Simulation summary

Formula  Symmetry  System  Functional  Result  experiment
CaPt3O4  Pm-3n  -  r2SCAN+rVV10  volume per atom 12.1 Å³ per atom  -
BaNiAs  P21/c  (001) surface, no spin  r2SCAN meta-GGA  surface energy σ 0.79 J/m2  -
cerium(III) nitride  #225  -  r2SCAN meta-GGA  density 7.81 g/cc; energy relative to the most stable decomposition products -167 meV/atom; crystal binding energy relative to isolated atoms 6.08 eV per atom; electronic density of states at the Fermi level N(EF) 0.88 per eV per atom  density 8.09 g/cm³ (cubic, theoretical), cohesive energy 293 kcal/mol (six-coordinate structure)
CsLiIr4Si4  P4mm  (001) surface, another cut  DFT (PBE)  surface energy σ 0.43 J/m2  -